First-principles data

compound, space group, method, remark, atomic volume [Å3/atom]
LaAgCuGe2, I-4m2, r2SCAN, -, 19.6
PdSnS4, P-1, LDA, -, 19.1
francium potassium iodide (Fr2KI3), P-3m1, HSE06, -, 56.7
Mn3Fe6Co2Ni4 intermetallic, P-1, PBEsol, doubtful, 10.3
LaFe intermetallic, R-3m, r2SCAN, doubtful: it relaxed to a cell whose proportions differ from the given one's by over 8%, 27.4
La3RhPt2Sn3 intermetallic, P-62m, PBEsol, -, 22.8
lanthanum yttrium bismuth antimonide (La4Y4Bi3Sb), I4mm, HISS, -, 32.2
W3Ta2MoAl2 intermetallic, Pm, HSE06, -, 15.8
Pt2Ni3B2, C2/m, r2SCAN+rVV10, -, 10.4
cesium potassium iodide (Cs2KI3), P-3m1, r2SCAN, -, 53.9
La3GaO, P4/mmm, r2SCAN, -, 24.4
Cd3Ga intermetallic, Cmcm, PET-OMat-S (machine-learned potential), -, 22.4
niobium vanadium carbide (Nb3V3C4), Amm2, LAK, -, 11.1
GeSc2Te4, I-4, vdW-DF-cx, -, 36.0
Ni2InGa2, P-3m1, PBEsol, -, 15.0
Ca3Zn11, Immm, vdW-DF-cx, -, 17.8